Calculated properties

rhombohedral Ru2Ir2CuAl3 [R-3m, No. 166], (11-20) face, 8.4 Å thin film by DFT-PBEsol → surface energy 2.49 J/m2
trigonal IrCoGeO6 [P-31m, No. 162] by DFT-r2SCAN → density 8.222 g/cm³, mean distance to the nearest neighbour 1.916 Å, lattice constant a 4.807 Å, lattice constant c 8.473 Å, mean distance from Ge to its 6 nearest neighbours 1.925 Å
trigonal ordered In0.125Ga0.875Se0.625S0.375 [P3m1, No. 156] by r2SCAN0 → computed widest gap near the Fermi level 2.795 eV, computed gap between filled and empty levels 2.795 eV
Rh3Co7 [Amm2], (010) surface, 12.8 Å film by DFT-PBEsol → surface energy 2.73 J/m2
monoclinic ordered GaP0.5As0.5 [P21/m, No. 11], (010) face, 9.8 Å thin film by DFT-r2SCAN → electron affinity 4.19 eV
YNi4P2 [P42/mnm], (001) surface, 5.3 Å film by DFT-PBEsol → surface energy 2.04 J/m2
monoclinic ordered Cd0.25Zn0.5Hg0.25Se0.75Te0.25 [Cm, No. 8] by DFT-PBEsol → transverse speed of sound in a polycrystal 1.760 km/s, elastic Debye temperature 196.8 K
antiperovskite Ca3TlN, Na_Ca, 1 in every 24 substituted by optB88-vdW (remark: doubtful: it includes the strain energy of another functional's geometry) → substitution energy 1.40 eV
tetragonal AgZn4 [I4/m, No. 87] by DFT-PBEsol → bulk modulus 98 GPa
orthorhombic Zr5Si3 [Fmmm, No. 69], Mo_Zr (14-fold site), 1 in every 20 substituted by DFT-r2SCAN → substitution energy 0.16 eV
rhombohedral MgNiO3 [R-3, No. 148], O_i×, 40-site supercell by r2SCAN+rVV10 → computed widest gap near the Fermi level 1.501 eV, computed gap between filled and empty levels 1.501 eV
tetragonal MgTl2SiTe4 [I-42m, No. 121], (100) face, 12.5 Å thin film by TM → electron affinity 4.50 eV
hexagonal NbTe2 (niobium ditelluride) [P-6m2, No. 187], 2D sheet, number of layers: 3 by rVV10 → cleavage energy 0.56 J/m2
tetragonal MgZr3Pd12 [P4/mmm, No. 123], Mg_Pd× (site 3 of 5), 32-site supercell by DFT-r2SCAN → mean outward shift of the defect site's first shell of neighbours -0.021 Å, largest shift of a host atom 0.046 Å
tetragonal Li2TlAsS4 [I-42m, No. 121], (100) face, 6.6 Å thin film by DFT-r2SCAN → surface energy 0.29 J/m2
rhombohedral Ba2PbB6O12 [R-3, No. 148], Pb_i×, 42-site supercell by DFT-HSE06 → largest shift of a host atom 1.459 Å
orthorhombic NbPt2 [Immm, No. 71], (110) face, 9.1 Å thin film by MACE-MPA-0 (machine-learned potential) → surface energy 1.83 J/m2
AgF [P63/mmc] by DFT-PBEsol → density of states within about 0.4 eV of the Fermi level 0.550 states/eV per atom
Y4Sb3 [I-43d], Bi substituting for Sb, 1 in 12 by DFT-PBEsol → substitution energy 0.56 eV
triclinic Ti2CrTa3C6 [P-1, No. 2], N_C (next to 2 Cr, 3 Ta and 1 Ti), 1 in every 12 substituted by DFT-HSE06 → density of states within about 0.4 eV of the Fermi level 0.206 states/eV per atom, spin polarisation near the Fermi level -7.74 %, net spin moment of the cell 4.805 μB, largest spin moment on one atom 2.390 μB
monoclinic ordered AlAs0.4Sb0.6 [Cm, No. 8], V_Al× (site 2 of 5), 70-site supercell by r2SCAN+D3(BJ) → computed widest gap near the Fermi level 1.390 eV, computed gap between filled and empty levels 0.000 eV
L12 Au3Cu, Be_Au, 1 in every 24 substituted by DFT-PBEsol → density of states within about 0.4 eV of the Fermi level 0.310 states/eV per atom
Ag2Te3 [Immm], (001) surface, 9.9 Å film by DFT-r2SCAN → mean distance to the nearest neighbour 2.775 Å, distance between the film's outermost nuclei 8.927 Å, shortest distance between two atoms 2.715 Å
tetragonal UAsTe [P4/nmm, No. 129], (100) face, 4.1 Å thin film by DFT-PBEsol → net magnetic moment 0.33 μB/atom